crystal, symmetry, system, theory, remark, highest phonon wavenumber at q = 0 (without LO–TO splitting) [cm⁻¹]
Au2InBi, P4/mmm, -, HSE06 hybrid DFT, without LO-TO splitting, 109
MgSn4S2Te3, I4/mmm, -, PET-OMat-S (machine-learned potential), without LO-TO splitting, 184
RbKNaSb, P-3m1, -, PET-MAD-S 1.6+D3(BJ) (machine-learned potential), without LO-TO splitting, 152
SrCd2Hg6, Immm, -, DFT (PBEsol), without LO-TO splitting, 119
CaLaPd2As2, P-3m1, -, PET-OMat-S (machine-learned potential), without LO-TO splitting, 209
Hf2AuAg, Pmma, -, PET-OMAD-S (machine-learned potential), without LO-TO splitting, 163
MnFeCo2As2, Pmc21, -, MACE-MPA-0 (machine-learned potential), without LO-TO splitting, 296
Cd2Hg2Se3Te, P3m1, -, PET-MAD-S 1.6 (machine-learned potential), without LO-TO splitting, 186
Pb3Zn3Se5Te, P3m1, -, SevenNet-0 (machine-learned potential), without LO-TO splitting, 174
C24H12B2N4S4, P-1, -, rVV10, without LO-TO splitting, 3128
HgF, I4/mmm, at 1.5 GPa, r2SCAN+D3(BJ), without LO-TO splitting, 334
V2Os, P-3m1, -, SevenNet-l3i5 (machine-learned potential), without LO-TO splitting, 225
MgNbFeAl, F-43m, -, PET-OMat-S (machine-learned potential), without LO-TO splitting, 372
NiZrO3, R-3, -, rigid-ion Morse (force field), without LO-TO splitting, 789
TiNi2Zn, P4/mmm, -, BEEF-vdW, without LO-TO splitting, 273
C7H6N4Te3, P-1, -, PET-MAD-S 1.6+D3(BJ) (machine-learned potential), without LO-TO splitting, 3163
Pb2Hg2SSe3, P3m1, -, DFT (PBEsol), without LO-TO splitting, 184
Au3GaTe4, I-42m, -, PET-OMat-S (machine-learned potential), without LO-TO splitting, 180
Sr2ScBiSn2O9, Cmmm, -, MACE-MPA-0 (machine-learned potential), without LO-TO splitting, 762
CoNi2Cu3Al6, Pm, -, PET-OMat-S (machine-learned potential), without LO-TO splitting, 346
C18H10F3NO6S4, P-1, at 3 GPa, HSE06+D3(BJ), doubtful: the cell isn't fully relaxed; without LO-TO splitting, 3273
Tl3NbO4, I-42m, -, BEEF-vdW, without LO-TO splitting, 764
ZrTaAu8, P4/m, -, MACE-MPA-0 (machine-learned potential), without LO-TO splitting, 156
In4AlP3Sb2, Imm2, -, PET-MAD-S 1.6 (machine-learned potential), without LO-TO splitting, 367
V3O, I-42m, -, PET-OMAD-S (machine-learned potential), without LO-TO splitting, 462
Ca4RhAg3, R-3m, -, DFT (PBEsol), without LO-TO splitting, 210
Zr2CrAg, P4/mmm, -, N12, without LO-TO splitting, 227
LaPtPb2Si, I4mm, -, PET-OMat-S (machine-learned potential), without LO-TO splitting, 377
ThSnS3, P21/m, -, DFT (PBEsol), without LO-TO splitting, 321
Mg2HgSe3, C2/m, -, PET-MAD-S 1.6 (machine-learned potential), without LO-TO splitting, 276
ScNbO4, Cmmm, -, SevenNet-l3i5 (machine-learned potential), without LO-TO splitting, 769
V5Co7, C2/m, -, PET-OMat-S (machine-learned potential), without LO-TO splitting, 295